Simulation summary

- AlB4N5 (space group #119), at 2.5 GPa: HSE06 calculated band gap 4.65 eV